tetragonal PtCd2In in P42/mnm, #136 by r2SCAN+rVV10 → D_calc 9.92 g/cm3, formation energy ΔEcp relative to the most competing phases 62 meV/atom, cohesive energy 3.17 eV atom⁻¹, Fermi-level density of states 0.25 per eV per atom
tetragonal ZrWO4 in I41/amd, #141 by r2SCAN+U → D_calc 8.87 g/cm3, formation energy ΔEcp relative to the most competing phases 42 meV/atom
tetragonal Sr2LaPt in P4/nmm, #129 by r²SCAN → D_calc 5.09 g/cm3, formation energy ΔEcp relative to the most competing phases 10 meV/atom, cohesive energy 3.94 eV atom⁻¹, Fermi-level density of states 0.69 per eV per atom
Dy2MgTiO6 in P21/c by r²SCAN → D_calc 7.29 g/cm3, formation energy ΔEcp relative to the most competing phases -6 meV/atom
rhombohedral hafnium(IV) selenide in R-3m, #166 by r2SCAN+rVV10 → D_calc 6.71 g/cm3, formation energy ΔEcp relative to the most competing phases 29 meV/atom, cohesive energy 5.55 eV atom⁻¹ [measured: HfSe2 (P-3m1): density = 7.46 g/cm³]
orthorhombic Y2InGe2 in Cmmm, #65 by r²SCAN → D_calc 6.20 g/cm3, formation energy ΔEcp relative to the most competing phases 77 meV/atom, cohesive energy 4.41 eV atom⁻¹, Fermi-level density of states 0.36 per eV per atom
tetragonal Er2CoAl4Ge2 in I4/mmm, #139 by r²SCAN → D_calc 6.66 g/cm3, formation energy ΔEcp relative to the most competing phases -54 meV/atom, Fermi-level density of states 0.19 per eV per atom
AgGa31Sb8As24 in R3m by r²SCAN → D_calc 5.39 g/cm3, formation energy ΔEcp relative to the most competing phases 52 meV/atom, cohesive energy 3.15 eV atom⁻¹, Fermi-level density of states 0.12 per eV per atom
orthorhombic Fe2Co5Ni5 in Pmm2, #25 by r²SCAN → D_calc 8.95 g/cm3, formation energy ΔEcp relative to the most competing phases 26 meV/atom, cohesive energy 4.75 eV atom⁻¹, Fermi-level density of states 0.57 per eV per atom
monoclinic Ba3PdZn2 in C2/m, #12 by r²SCAN → D_calc 5.13 g/cm3, formation energy ΔEcp relative to the most competing phases 33 meV/atom, cohesive energy 2.53 eV atom⁻¹, Fermi-level density of states 0.79 per eV per atom
TiIrGe in Ima2 by GGA-PBEsol → D_calc 11.67 g/cm3, formation energy ΔEcp relative to the most competing phases -57 meV/atom, Fermi-level density of states 0.75 per eV per atom
orthorhombic Mn2Co in Imma, #74 by r²SCAN → D_calc 7.43 g/cm3, formation energy ΔEcp relative to the most competing phases 120 meV/atom, cohesive energy 3.83 eV atom⁻¹, Fermi-level density of states 0.49 per eV per atom
monoclinic InGa2AlO6 in Cm, #8 by r²SCAN → D_calc 5.67 g/cm3, formation energy ΔEcp relative to the most competing phases 49 meV/atom, cohesive energy 5.13 eV atom⁻¹
orthorhombic Sc2NiAs in Amm2, #38 by r2SCAN+rVV10 → D_calc 5.30 g/cm3, formation energy ΔEcp relative to the most competing phases 33 meV/atom, cohesive energy 5.10 eV atom⁻¹, Fermi-level density of states 0.44 per eV per atom
hexagonal Ba3ZrRu2O9 in P63/mmc, #194 by r²SCAN → D_calc 6.77 g/cm3, formation energy ΔEcp relative to the most competing phases 6 meV/atom, cohesive energy 5.90 eV atom⁻¹, Fermi-level density of states 0.28 per eV per atom
monoclinic Pd8Cu2In in C2/m, #12 by r²SCAN → D_calc 11.20 g/cm3, formation energy ΔEcp relative to the most competing phases 12 meV/atom, cohesive energy 4.13 eV atom⁻¹, Fermi-level density of states 0.68 per eV per atom
MAX-phase Ti2GaN by r2SCAN+rVV10 → D_calc 5.82 g/cm3, formation energy ΔEcp relative to the most competing phases -39 meV/atom, cohesive energy 5.79 eV atom⁻¹, Fermi-level density of states 0.40 per eV per atom [measured: density = 5.75 g/cm³ (hexagonal, from lattice parameters)]
trigonal Na8Tl7PbNi8F48 in P312, #149 by HSE → D_calc 5.15 g/cm3, formation energy ΔEcp relative to the most competing phases 28 meV/atom
trigonal ordered Mg0.2Zn0.8S in P3m1, #156 by r2SCAN+rVV10 → D_calc 3.71 g/cm3, formation energy ΔEcp relative to the most competing phases 23 meV/atom, cohesive energy 3.48 eV atom⁻¹
Mg2HgTe3 in Cmc21 by r2SCAN+rVV10 → D_calc 5.17 g/cm3, formation energy ΔEcp relative to the most competing phases 14 meV/atom, cohesive energy 2.71 eV atom⁻¹
La2InN in P63/mmc by r²SCAN → D_calc 6.55 g/cm3, formation energy ΔEcp relative to the most competing phases 165 meV/atom, cohesive energy 4.71 eV atom⁻¹, Fermi-level density of states 0.59 per eV per atom
tetragonal Al2BiP in I-42d, #122 by r2SCAN+rVV10 → D_calc 4.81 g/cm3, formation energy ΔEcp relative to the most competing phases 66 meV/atom, cohesive energy 3.69 eV atom⁻¹
monoclinic Ti2NbC in C2/m, #12 by r²SCAN → D_calc 5.83 g/cm3, formation energy ΔEcp relative to the most competing phases 80 meV/atom, cohesive energy 6.34 eV atom⁻¹, Fermi-level density of states 0.82 per eV per atom
Fe6Ga2Al in C2/m by r²SCAN → D_calc 7.39 g/cm3, formation energy ΔEcp relative to the most competing phases 35 meV/atom, cohesive energy 4.26 eV atom⁻¹, Fermi-level density of states 0.32 per eV per atom
Sr16Mn8O29 in P1 by r2SCAN+U → D_calc 5.23 g/cm3, formation energy ΔEcp relative to the most competing phases 0 meV/atom
cubic CoZr6Cl15 in Im-3m, #229 by r2SCAN+rVV10 → D_calc 3.59 g/cm3, formation energy ΔEcp relative to the most competing phases -65 meV/atom, cohesive energy 4.81 eV atom⁻¹
monoclinic Ag2CdGeTeSe3 in Cm, #8 by r2SCAN+rVV10 → D_calc 5.82 g/cm3, formation energy ΔEcp relative to the most competing phases 37 meV/atom, cohesive energy 3.07 eV atom⁻¹
monoclinic Ca2GaSbO6 in P21/c, #14 by r²SCAN → D_calc 5.33 g/cm3, formation energy ΔEcp relative to the most competing phases -2 meV/atom, cohesive energy 5.15 eV atom⁻¹
rhombohedral ThB2C in R-3m, #166 by r²SCAN → D_calc 8.89 g/cm3, formation energy ΔEcp relative to the most competing phases -6 meV/atom, cohesive energy 7.08 eV atom⁻¹, Fermi-level density of states 0.17 per eV per atom
tetragonal Sc4AsS3 in I4/mmm, #139 by r2SCAN+rVV10 → D_calc 3.99 g/cm3, formation energy ΔEcp relative to the most competing phases 8 meV/atom, cohesive energy 5.66 eV atom⁻¹, Fermi-level density of states 0.44 per eV per atom
trigonal Hf2TaMn3 in P-3m1, #164 by r²SCAN → D_calc 12.87 g/cm3, formation energy ΔEcp relative to the most competing phases 141 meV/atom, cohesive energy 5.07 eV atom⁻¹, Fermi-level density of states 0.84 per eV per atom
orthorhombic ZrTi2S in Cmcm, #63 by r²SCAN → D_calc 5.53 g/cm3, formation energy ΔEcp relative to the most competing phases -40 meV/atom, Fermi-level density of states 0.63 per eV per atom